| Formula | Space group | Theory | States at the Fermi level [per eV per atom] |
|---|---|---|---|
| Ti3Se2 | I4/mmm | r²SCAN+rVV10 | 0.39 |
| Ti5RuIr4 | P4/mmm | r2SCAN meta-GGA | 0.91 |
| Mg4ZnIn5 | P-1 | r2SCAN meta-GGA | 0.34 |
| TiCuAuIn | F-43m | r2SCAN meta-GGA | 0.42 |
| ThFe4Al8 | I4/mmm | r2SCAN meta-GGA | 0.49 |
| LaIn | P4/mmm | r2SCAN meta-GGA | 0.61 |
| SrAu2Ga2 | I4/mmm | r2SCAN meta-GGA | 0.47 |
| HfTiNb4 | P-1 | r2SCAN meta-GGA | 1.32 |
| Hf3IrPd2Al3 | P-62m | r2SCAN meta-GGA | 0.53 |
| La2TaPt3Si4 | P-4m2 | r2SCAN meta-GGA | 0.36 |
| Y2RhPtGa4 | Amm2 | r2SCAN meta-GGA | 0.49 |
| BaGa7 | C2/m | r2SCAN meta-GGA | 0.25 |
| LaNi5In | P63/mmc | r2SCAN meta-GGA | 0.80 |
| YPd3Pt2 | R-3m | r2SCAN meta-GGA | 0.60 |
| TiCuAuAl | F-43m | r2SCAN meta-GGA | 0.46 |
| ZrB | Pnma | r2SCAN meta-GGA | 0.58 |